DFT results

compound & space group & case & expt. & method & remark & result \\
\hline
Ag2PdP2O7 & No. 15 & biaxially strained by +2% in the (010) plane & - & PBE & - & longest O–X distance (X = first-shell neighbor) 1.627 angstrom; perpendicular strain ε⊥ along the (010) normal -3.057 % \\
HfSi7C8 & No. 156 & - & - & SevenNet-l3i5 (machine-learned potential) & - & c44 45.38 GPa; Poisson's ratio (Voigt–Reuss–Hill average) 0.309; polycrystalline longitudinal sound velocity 8.335 km s⁻¹; transverse acoustic velocity vT in polycrystalline form 4.383 km s⁻¹; elastic Debye temperature θD 652.9 K \\
TiSiC2 & Cm & +0.8% biaxial strain in the (001) plane & - & PBE & - & hole eff. mass (directional harmonic avg.) 0.888 m_e; ΔE vs. the undeformed cell 1.566 meV atom⁻¹; avg. in-plane stress (+ = tension) 2.636 GPa \\
ZrN & P63/mmc & -1.5% biaxial strain in the (11-20) plane & - & LDA & without LO-TO splitting & ω_max(Γ) 691 cm^-1 \\
Cd2Ni2OF6 & No. 227 & - & - & PBE+U & - & formation enthalpy -2.24 eV/atom \\
w-AlN & - & - & band gap 6.2 eV (2H, 300 K) & GW (G0W0 from PBE) & - & theoretical min. direct gap 5.771 eV \\
BaZrInSi2 & Cmmm & - & - & PBE & - & density of electronic states g(E) within roughly 0.2 eV on either side of the Fermi level 0.405 states/eV per atom \\
K2NaGaP2 & Ibam & +3% uniaxial strain along [010], other dimensions held & - & revPBE & - & theoretical band gap Eg 1.33 eV \\
AgCo2 & No. 164 & - & - & PBEsol & - & magnetic moment per atom 1.12 μ_B/atom \\
TiHf2CN2 & No. 164 & - & - & vdW-DF-cx & - & density of electronic states g(E) within roughly 0.2 eV on either side of the Fermi level 0.329 states/eV per atom \\
Ti3Nb3Al2C4 & No. 164 & biaxially strained by +3% in the (0001) plane & - & MACE-MPA-0 (machine-learned potential) & - & volume 13.6 Å³/atom \\
HfZrN2F2 & No. 115 & - & - & GW (G0W0 from PBEsol) & - & theoretical band gap Eg 4.81 eV \\